DFT results

Crystal, Case, Method, Remark, "Defect-induced Si 2p core-level binding-energy shift without final-state effects, for an individual atom 1.3 Å from the defect centre [eV]", "Defect-induced Si 2p core-level binding-energy shift without final-state effects, for an individual atom 1.4 Å from the defect centre [eV]", "Defect-induced O 1s core-level binding-energy shift without final-state effects, for an individual atom 2.2 Å from the defect centre [eV]", "Defect-induced O 1s core-level binding-energy shift without final-state effects, for an individual atom 2.3 Å from the defect centre [eV]", "Defect-induced O 1s core-level binding-energy shift without final-state effects, for an individual atom 2.4 Å from the defect centre [eV]", "Defect-induced O 1s core-level binding-energy shift without final-state effects, for an individual atom 2.5 Å from the defect centre [eV]"
4H-SiC(11-20) with an overlayer of SiO2, "O vacancy (charge 0; 3.9 Å into the amorphous SiO2 from the interface; nearest its centre are Si at 1.3 Å, Si at 1.4 Å and O at 2.2 Å) in a stack", PBEsol on HSE06 geometries, atoms' shifts narrowly missed their lab check; one small model of the interface, -0.06, 0.04, 0.21, 0.06, -0.04, -0.02